DFT results

r2SCAN meta-GGA gives TiVIrAl in F-43m, #216 a net magnetization of 0.75 μ_B/atom. r2SCAN meta-GGA gives RuPtIn2 in P4/mmm a net magnetization of 0.05 μ_B/atom. r2SCAN meta-GGA gives ScCrC2 in P63/mmc a net magnetization of 0.00 μ_B/atom. r2SCAN meta-GGA predicts that RbMn(SeO4)2 in P-1, #2 has a net magnetization of 0.00 μ_B/atom. r2SCAN+U gives Rb4CaPu3O12 in Im-3m, #229 a net magnetization of 0.30 μ_B/atom. r2SCAN meta-GGA predicts that K4AtO5 in I4, #79 has a net magnetization of 0.00 μ_B/atom. r2SCAN meta-GGA gives CaYSc2 in P4mm, #99 a net magnetization of 0.00 μ_B/atom. r2SCAN+rVV10 gives Ac2Rh in R-3m, #166 a net magnetization of 0.10 μ_B/atom. r2SCAN meta-GGA predicts that Ni2Pd5Cu in I4/mmm, #139 has a net magnetization of 0.00 μ_B/atom. r2SCAN meta-GGA predicts that VSnSb in Fmmm, #69 has a net magnetization of 0.00 μ_B/atom. r2SCAN meta-GGA gives Ta2VRu3 in Pmma, #51 a net magnetization of 0.02 μ_B/atom. r2SCAN meta-GGA gives MnPS in P21/c a net magnetization of 0.00 μ_B/atom. r2SCAN meta-GGA predicts that Fr2KPbF6 in Fm-3m has a net magnetization of 0.00 μ_B/atom. r2SCAN+U gives NaCu2O2 in Pnma, #62 a net magnetization of 0.00 μ_B/atom. r2SCAN meta-GGA gives BaMn2FeH8 in P-3 a net magnetization of 0.00 μ_B/atom. r2SCAN meta-GGA predicts that Sc2CrFeSi2C in Cm, #8 has a net magnetization of 0.00 μ_B/atom.